First-principles data

With r2SCAN+U shifted to the HSE06 gap, we obtain for K₂FeF₅ (space group C2/m) a n∞ of 1.48, an ion-clamped dielectric constant of 2.19, a n at 589 nm of 1.49, a Δn (long-wavelength limit) of 0.013, a birefringence at 589 nm of 0.014 and an Abbe value of 53.
Calculations on NiPdCuSn (space group F4̄3m) with r²SCAN yield a spectral position of the reflectivity minimum of 420 nm and a minimum reflectance of the dip of 33 %.
Calculations on Ni₄Pd₅ (space group I4/mmm) with r²SCAN yield a μ_0M_s of 0.48 T and a spin polarisation P(EF) of -39 %.
With r2SCAN+U+rVV10, we obtain for TlNiAsBr₆ (space group P312) an E_above_hull of 60 meV/atom, a crystal density of 4.84 g cm⁻³ and an energy of formation including the spin-orbit interaction of -0.568 eV atom⁻¹.
Calculations on Y₃Ag₄Al₄ (space group Immm) with r²SCAN yield a heat of formation of -0.39 eV atom⁻¹.
Calculations on Sr3Fe3N5 (space group P-1) with r²SCAN yield a bulk modulus B of 101 GPa.
Calculations on Na₁₀Be₄Si₄O₁₇ (space group P4̄3m) with HSE06 yield a calculated smallest direct gap of 6.32 eV and a calculated SOC-corrected band gap of 5.88 eV.
Calculations on Fr2PtF6 (space group P-3m1) with r²SCAN yield a number of electrons in occupied 5d states per Pt atom of 7.4, an occupied Pt 5d band centre relative to the VBM of -3.03 eV, a number of electrons in occupied 2p states per F atom of 5.6 and an occupied F 2p band centre relative to the VBM of -3.18 eV.
With r2SCAN+rVV10, we obtain for AsP3 (space group Cm) a calculated smallest direct gap of 0.10 eV.
With r²SCAN, we obtain for Pd₂Pt (space group P3̄m1) a Pd–Pd nearest-neighbor distance of 2.76 Å and a Pt–Pt nearest-neighbor distance of 2.77 Å.
With r2SCAN+rVV10, we obtain for C₂₆H₂₄CdF₂N₈O₁₀ (space group P1̄) a Bader partial charge averaged over Cd sites of 1.40 e, a Bader partial charge averaged over C sites of 0.65 e, a Bader partial charge averaged over O sites of -1.27 e, a Bader partial charge averaged over N sites of -1.32 e, a Bader partial charge averaged over H sites of 0.27 e and a Bader partial charge averaged over F sites of -0.68 e.
With r2SCAN+rVV10, we obtain for zirconium dichloride (space group P1̄) an elastic constant C45 of 2.8 GPa, an elastic constant C46 of -0.3 GPa and an elastic constant C56 of -1.6 GPa.
Calculations on Ta₂Co₃Si (space group P6₃/mmc) with r²SCAN yield a heat of formation of -0.40 eV atom⁻¹.
With HSE06, we obtain for K₂LiPuCl₆ (space group P2₁/c) a calculated bandgap energy of 3.66 eV.
With r²SCAN, we obtain for ScTi2W (space group P4/mmm) an EFG Vzz (Sc) of -1.71 ×10²¹ V/m², an electric field gradient asymmetry η at the scandium nucleus of 0.00, a Sc quadrupolar coupling constant CQ (absolute value) of 9.12 MHz, a highest pure quadrupole resonance frequency of scandium of 1.95 MHz, an EFG Vzz (Ti) of 1.58 ×10²¹ V/m² and an electric field gradient asymmetry η at the titanium nucleus of 0.00.
With r2SCAN+rVV10, we obtain for CsKFe₂S₄ (space group C2) a number of electrons in occupied 3p states per S atom of 4.9 and an occupied S 3p band centre relative to the VBM of -2.52 eV.